PBE0-D3(BJ)//ωB97X-D3(BJ) gives the dissociation of gaseous LaH into La and H atoms (remark: not checked against measurements; includes a large, rough spin-orbit shift; an atom's spin-orbit lowering may be too small) a dissociation energy at 0 K of 2.61 eV.
r²SCAN gives the complex of off-centre F_Al with one N interstitial in aluminium (Fm-3m, #225) (108-site supercell, 2.74 Å apart, sharing 1 host neighbour, F beside 3 Al, N beside 4 Al) an excess relaxation volume of the pair over the two separated defects combined of 1.1 Å³, a largest displacement among the host lattice atoms of 0.31 Å, a Bader charge on F of -1.03 e, a shortest fluorine-aluminum distance of 1.90 Å, a F off-site displacement of 1.68 Å and a Bader charge on N of -2.46 e.